reaction H2O2 + Si(GeH3)(SiH3)2(SiH2OH) → H2O + Si(GeH3)(SiH3)2(OSiH2OH) in aqueous solution, pure water as a continuum only, non-dissociated solutes at 1 mol/L by r2SCAN-D4/SMD//B3LYP-D4 (remark: checked against only a few measurements) → free-energy change ΔG from reactants to products at 25 °C -486.1 kJ mol⁻¹
C in Fd-3m, Mn on C's site, charge -1, no free-carrier scattering, 1e20 defects/cm³ by r2SCAN + T-matrix and Boltzmann transport (remark: this method missed its lab check on dopants that give free carriers) → κL reduction at 300 K 74 %, defect-induced thermal resistivity at 300 K 1.2 m K/kW
S substituting for Mo at the coincidence interface of tetragonal MoSi2(110) with bcc Ta(110), one impurity atom per 1.06 nm², near-coincidence match of 3:7 surface cells, in-plane rotation 24.7°, misfit accommodated by straining the tantalum 1.4% and -3.1% by r²SCAN (remark: not checked against measurements; an idealized interface, with no sites tried inside the Ta; the solute relaxes over 1 Å off that site) → impurity segregation energy at the most favourable site with respect to a substitutional lattice site in bulk MoSi2 (negative = exothermic) -3.04 eV
unsupported (001) nanosheet comprising 6 cationic layers of m-Hf0.5Zr0.5O2 (P21/c), layered Hf/Zr ordering, 2 adsorbed H2O per face, 27 Å² surface cell by PBEsol on r2SCAN+rVV10 geometries (remark: not checked against measurements) → formation energy relative to monoclinic P21/c bulk and gas-phase H2O at 0 K -38.7 meV per cation, energy of the parent bulk crystal relative to the bulk monoclinic (P21/c) phase 0.1 meV per cation
cubic Ag in #225, substitutional Li solute on the Ag site at a coherent (111) twin boundary by r²SCAN → Bader charge of Li at the site nearest the fault plane 0.87 e, nearest-neighbor distance of Li on the site nearest the fault plane 2.885 Å, QTAIM charge of Li at a site remote from the fault 0.87 e, Li nearest-neighbour distance far from the fault plane 2.883 Å, ΔV_rel at a site remote from the fault plane -2.4 Å3
monoclinic HfO2 in #14, baddeleyite lattice, a < b < c, β = 100°, 1D strain perpendicular to the (010) planes, laterally clamped by RPBE → Cauchy stress at 9% tensile strain 13.4 GPa
fcc Cu Σ9 (221)[1-10] symmetrical tilt grain boundary with Mn impurity, 1 solute atom per 0.77 nm² by r²SCAN (remark: not checked against measurements) → solute segregation energy at the as-cleaved fracture surface, no redistribution to more stable sites, relative to a substitutional site in bulk Cu (negative means attraction to the surface) -0.10 eV
β-Si3N4(0001) with surface group densities of 6.0 nm⁻² (OH) and 6.0 nm⁻² (NH), full inhibitor layer of (dimethylamino)trimethylsilane (bound by SiMe3(NMe2) + H* → SiC3H9* + C2H7N), 2.0 molecules per nm² in a 1.50 nm² surface cell by r2SCAN+rVV10 (remark: one edge is a state of the slab's back; the slab has a lower form) → absolute energy of the slab's highest occupied level (vs. vacuum) -5.50 eV, conduction-band edge of the slab with respect to the vacuum level -0.82 eV